crystal & space group & functional & remark & magnetic moment per atom [μB/atom] \\
\hline
Ti2Ge & P-62m & r2SCAN meta-GGA & - & 0.0 \\
Sb4Te3Se3 & Cm & r2SCAN+rVV10 & - & 0.0 \\
Tm$_2$PbS$_4$ & Pnma, orthorhombic & r2SCAN meta-GGA & 4f moments left out & 0.0 \\
Nd$_{2}$TeS$_{2}$ & #164 & r2SCAN meta-GGA & 4f moments left out & 0.0 \\